O2 adsorbed on zinc-blende ZnS(110), with one H2S for each top Zn, a third of them split into SH and H, coverage 0.82 per nm², reacted: split into OH2 (with H2 from the surface, on Zn) and O (on S), 1 O-O bond opened / RPBE-D3//r2SCAN+rVV10 (remark: not checked against measurements; other products may be lower) / reactive chemisorption energy, gas-phase reference (negative = exothermic): -2.63 eV
trimethylindium (TMIn) adsorbed on a bare Nb(110) slab, coverage 0.81 per nm², reacted: split into InCH3 (on Nb) and 2 × CH3 (on Nb), 2 In-C bonds opened / r2SCAN+rVV10 (remark: this method missed its lab check; other products may be lower) / reactive chemisorption energy, gas-phase reference (negative = exothermic): -4.51 eV
SiH2(NEt2)2 adsorbed on bare Cu2O(111), coverage 0.81 per nm², reacted: split into SiC8H21N2 (on Cu and O) and H (on Cu), 1 Si-H bond opened / ωB97M-V//r2SCAN+rVV10 (remark: not checked against measurements; other products may be lower) / reactive chemisorption energy, gas-phase reference (negative = exothermic): -3.56 eV
NbCl5(ads) on bare monoclinic-phase HfO2(-111), coverage 0.76 per nm², reacted: split into NbCl4 (on Hf and O) and Cl (on Hf), 1 Nb-Cl bond opened / rev-vdW-DF2//r2SCAN+rVV10 (remark: not checked against measurements; other products may be lower) / reactive chemisorption energy, gas-phase reference (negative = exothermic): -3.03 eV
Ge(100)-(2×1) with one OH and one H on each dimer (OH all on the same side of the row) and adsorbed SiH2I2, coverage 0.78 per nm², reacted: split into SiO2H3I (with H2O2 from the surface, unbound), H (on Ge) and I (on Ge), 1 Si-H and 1 I-Si bonds opened / r2SCAN+rVV10 (remark: not checked against measurements; other products may be lower) / reactive chemisorption energy, gas-phase reference (negative = exothermic): -2.78 eV
adsorbed Si2Cl6 on bare Al(111), coverage 0.91 per nm², reacted: split into Si2Cl5 (on Al) and Cl (on Al), 1 Si-Cl bond opened / rev-vdW-DF2 (remark: the same calculation in r2SCAN+rVV10 missed its lab check; other products may be lower) / reactive chemisorption energy, gas-phase reference (negative = exothermic): -1.44 eV
SiHCl3 on hydroxylated β-Ga2O3(010) with 5.8 nm⁻² terminal and 5.8 nm⁻² bridging OH, coverage 0.73 per nm², reacted: split into SiHCl2 (on O) and Cl (on Ga), 1 Si-Cl bond opened / rev-vdW-DF2//r2SCAN+rVV10 (remark: not checked against measurements; other products may be lower) / reactive chemisorption energy, gas-phase reference (negative = exothermic): -1.36 eV
SiH2Cl2 adsorbed on GaAs(110), with one OH on each top Ga and one H on each top As, coverage 0.74 per nm², reacted: split into SiOH3Cl (with OH from the surface, unbound) and Cl (on Ga), 1 Si-Cl bond opened / r2SCAN+rVV10 (remark: not checked against measurements; the surface is metastable, as it has a lower form; other products may be lower) / reactive chemisorption energy, gas-phase reference (negative = exothermic): -1.71 eV
SrO-terminated tetragonal SrTiO3(001), hydroxylated with 3.3 two-Sr-bridging OH and 3.3 lattice OH per nm², with MoO2Cl2 adsorbed, coverage 0.83 per nm², reacted: split into MoO2Cl (on O and Sr) and Cl (on Sr), 1 Mo-Cl bond opened / r2SCAN+rVV10 (remark: not checked against measurements; the real surface's reconstruction is left out; the surface is metastable, as it has a lower form; other products may be lower) / reactive chemisorption energy, gas-phase reference (negative = exothermic): -3.52 eV
SiMe3(NMe2) adsorbed on bare tetragonal W2N(001), of the β-Mo2N type, coverage 0.68 per nm², reacted: split into SiC4H12N (on W) and CH3 (on W), 1 Si-C bond opened / rev-vdW-DF2 (remark: the same calculation in r2SCAN+rVV10 missed its lab check; the surface is metastable, as it has a lower form; other products may be lower) / reactive chemisorption energy, gas-phase reference (negative = exothermic): -2.09 eV
B2H6 adsorbed on bare wurtzite ZnO(10-10), coverage 0.75 per nm², reacted: 1 of its B on 1 O, 1 of its H on 1 Zn, 1 of its B on 1 Zn, rearranged, and in the adsorbate 1 B-H bond opened / ωB97M-V//r2SCAN+rVV10 (remark: not checked against measurements; other products may be lower) / reactive chemisorption energy, gas-phase reference (negative = exothermic): -1.80 eV
HCOOH adsorbed on the clean β-Si3N4(0001) surface, coverage 0.67 per nm², reacted: split into OH (on Si) and CHO (on N and Si), 1 C-O bond opened / ωB97M-V//r2SCAN+rVV10 (remark: not checked against measurements; the surface is metastable, as it has a lower form; other products may be lower) / reactive chemisorption energy, gas-phase reference (negative = exothermic): -6.01 eV
F2 adsorbed on bare AlN(10-10), coverage 1.08 per nm², reacted: split into 2 × F (on Al), 1 F-F bond opened / ωB97M-V//r2SCAN+rVV10 (remark: not checked against measurements) / reactive chemisorption energy, gas-phase reference (negative = exothermic): -7.01 eV
acetone adsorbed on Si(111), with one H on each top Si atom, coverage 0.87 per nm², reacted: C3H7O (with H from the surface, on Si) / r2SCAN+rVV10 (remark: not checked against measurements; other products may be lower) / reactive chemisorption energy, gas-phase reference (negative = exothermic): -1.67 eV